Crystal & Symmetry & Functional & Colour CIELAB (L*) & Colour CIELAB (a*) & Colour CIELAB (b*) & Colour CIELAB (C*) \\
\hline
Ba2AuS & Pmmn & r2SCAN+rVV10 & 37 & 8 & -13 & 15 \\